At the r2SCAN, of the electrons alone, at long wavelengths level, potassium hexafluorocobaltate(III) (K$_3$CoF$_6$) (space group Fm$\bar{3}$m) shows an index of refraction (n) of 1.470 and a birefringence magnitude of 0.000.

When K2GeF6 (P-3m1) is measured, the refractive index is 1.383 (single crystal, at 589 nm, in the basal plane). At the r2SCAN, of the electrons alone, at long wavelengths level, potassium hexafluorogermanate (K$_2$GeF$_6$) (space group P$\bar{3}$m1) shows an index of refraction (n) of 1.424 and a birefringence magnitude of 0.012.

According to r2SCAN, of the electrons alone, at long wavelengths, MgZrF6 (space group Fm-3m) has an index of refraction (n) of 1.399 and a birefringence magnitude of 0.000.

According to r2SCAN, of the electrons alone, at long wavelengths, LiSbF6 (space group Fm-3m) has an index of refraction (n) of 1.365 and a birefringence magnitude of 0.000.

According to PBEsol, of the electrons alone, potassium hexafluorotantalate (KTaF$_6$) (space group Fm$\bar{3}$m) has an index of refraction (n) of 1.316 and a birefringence magnitude of 0.000.

At the r2SCAN, of the electrons alone, at long wavelengths level, double perovskite Ba2YSbO6 (space group Fm-3m) shows an index of refraction (n) of 1.990 and a birefringence magnitude of 0.000.

According to r2SCAN, of the electrons alone, at long wavelengths, Tl$_3$GaF$_6$ (space group Fm$\bar{3}$m) has an index of refraction (n) of 1.780 and a birefringence magnitude of 0.000.